First-principles data

compound, symmetry, method, enthalpy of formation [eV per atom]
ScIn5O4, P2/m, DFT-r2SCAN, -1.7
Y2Zn2Se5, C2/m, r2SCAN+rVV10, -1.5
NaNiOsO4, Pmc21, r2SCAN+U, -1.4
IrZn2Sb, Cmcm, r2SCAN+rVV10, -0.1
VSb2Se7, P-1, r2SCAN+rVV10, -0.3
BaMg3O4, Aem2, DFT-r2SCAN, -2.9
TaV2C2, I4/mmm, DFT-r2SCAN, -0.5
ZrWO4, P21/c, DFT-r2SCAN, -2.9
Sc2SnO5, Cmcm, r2SCAN+rVV10, -3.1
YAg3PdO4, P4/nmm, DFT-r2SCAN, -1.0
ZnAlGeN3, P21, DFT-r2SCAN, -0.8
ScIn3Se6, P-4m2, r2SCAN+rVV10, -1.0
Hf2TiN4, I-42d, DFT-r2SCAN, -1.7
Ru2AgGe, P1, DFT-r2SCAN, -0.1
TiCrPt4, Pmmm, DFT-PBEsol, -0.6
La2ZnIn, Fm-3m, DFT-r2SCAN, -0.5